First-principles data

r²SCAN+rVV10//rev-vdW-DF2 gives the reaction Ru(dmbd)(CO)3* + O* → Ru(CO)3* + CH3C(CH2)C(CH2)(CH3)O* on Ru(10-11) (dmbd: 2,3-dimethylbutadiene) (remark: the same calculation in rev-vdW-DF2 missed its lab check; a much lower path may exist) an energy barrier measured from the isolated adsorbed reactants of 2.44 eV.
optB88-vdW//rev-vdW-DF2 gives the reaction Mo(PhEt)* + O* → Mo(cyclo[C(CHCH3)CHCHCHCHCH])* + OH* on Mo(111) (PhEt: ethylbenzene) (remark: the same calculation in rev-vdW-DF2 missed its lab check) an energy barrier measured from the isolated adsorbed reactants of 1.02 eV.
r²SCAN+rVV10//rev-vdW-DF2 gives the dehydrogenation of CH3CH2OH* to CH3CH2O* by adsorbed N,N'-dimethylacetamidinate to form the adsorbed amidine on Ir(111) (HMe-amd: N,N'-dimethylacetamidine, Me-amd: N,N'-dimethylacetamidinate) (remark: the same calculation in rev-vdW-DF2 missed its lab check) an energy barrier measured from the isolated adsorbed reactants of 0.33 eV.
rev-vdW-DF2 predicts that the conversion of adsorbed CHC(O)CHC(C)O and adsorbed oxygen into adsorbed CC(O)CHC(C)O and adsorbed OH on Rh(211) (remark: this method missed its lab check) has an energy barrier measured from the isolated adsorbed reactants of 1.24 eV.